formula; symmetry; case; method; remark; result
monoclinic GeSi6C6Sn; Cm; neutral point defect V_Si (site 5 of 6), supercell size: 28 atoms; r²SCAN; -; max. displacement of host atoms 1.808 angstrom
monoclinic NaLiZnSe2; C2/m; -; HSE; -; calculated energy band gap 2.76 eV
hexagonal ScPt3Al2; P63/mmc; neutral point defect Pt_Sc, 48-atom simulation cell, with respect to the elemental phases; GGA-PBEsol; doubtful; formation energy 3.06 eV
delafossite LaCuO2; -; -; DD-RSH-CAM; -; "calculated largest spacing between adjacent energy levels near the Fermi level 4.710 eV; calculated HOMO-LUMO energy gap ΔEHL 4.710 eV"
orthorhombic LiFeO3; Pnna; (100) slab, film thickness 9.5 Å; r²SCAN; not the ground state; magnetic moment 0.60 μB/atom
orthorhombic Ru4Ni; Immm; (010) slab, film thickness 3.7 Å; optB86b-vdW; doubtful: it includes the strain energy of another functional's geometry; E_surf 3.22 J m⁻²
Mg7PbS4Se2Te2; I4mm; -; HSE; -; calculated energy band gap 1.18 eV
hexagonal Cr4InAlC2; P-6m2; -; GGA-PBEsol; -; average DOS within approximately ±0.4 eV of the Fermi level 0.927 states/eV per atom
cubic Ba2SnBiO6; Fm-3m; -; MACE-MPA-0 (machine-learned potential); -; bulk modulus B0 113 GPa
A15 Cr; -; -; HSE; -; average DOS within approximately ±0.4 eV of the Fermi level 0.377 states/eV per atom
orthorhombic PdGa3; Cmcm; (100) slab, film thickness 6.8 Å; GGA-PBEsol; -; E_surf 0.96 J m⁻²
tetragonal TiTa2Fe3; P4/mmm; point defect Cu_Fe (14-fold site), sublattice concentration 1/12; r²SCAN; doubtful; "average DOS within approximately ±0.4 eV of the Fermi level 0.692 states/eV per atom; spin polarization P close to the Fermi level 35.03 %; cell spin magnetic moment 7.403 μB; max. atomic spin moment ms 1.565 μB"
orthorhombic Sc2In2GaN5; Immm; (010) slab, film thickness 9.1 Å; BEEF-vdW; doubtful: it includes the strain energy of another functional's geometry; E_surf 0.82 J m⁻²
monoclinic Zr3Cr2N5; C2/m; (100) slab, film thickness 4.4 Å; GGA-PBEsol; -; E_surf 2.12 J m⁻²
hexagonal UPt2Sn; P63/mmc; (11-20) slab, film thickness 6.2 Å; r²SCAN; doubtful; "average DOS within approximately ±0.2 eV of the Fermi level 0.775 states/eV per atom; spin polarization P close to the Fermi level -3.29 %; max. atomic spin moment ms 2.507 μB"
orthorhombic MgZnGa2Al2O8; Imm2; -; r²SCAN; -; "calculated largest spacing between adjacent energy levels near the Fermi level 4.279 eV; calculated HOMO-LUMO energy gap ΔEHL 4.279 eV"